## ordered YAs₀.₂Sb₀.₈ [#139], (100) surface, film thickness 4.3 Å
HSE12 results
calculated band gap: 1.32 eV

## CaTiO₃ [#148], (101̄1) surface, film thickness 4.4 Å
HSE06 results
calculated band gap: 4.91 eV
experimental value: bulk CaTiO3 (orthorhombic, Pnma): band gap 3.6 eV

## Cs₂KInCl₆ [#225], (110) surface, film thickness 7.7 Å
PBEsol+D3(BJ) results
calculated band gap: 3.50 eV

## monoclinic NiCo₂Se₄ [#12]
TM results
calculated band gap: 0.00 eV

## TaSe₂H [#160], isolated sheet, 3-layer stack
rev-vdW-DF2 results
calculated band gap: 1.71 eV

## RbAlPH [#186]
HSE03 results
calculated band gap: 2.79 eV

## MgInBi [Pnma]
HSE06 results
calculated band gap: 0.00 eV

## Sr3AgIn, (001) film, about 11 Å thick ({110} on the underlying tetragonal axes)
MVS results
calculated band gap: 0.00 eV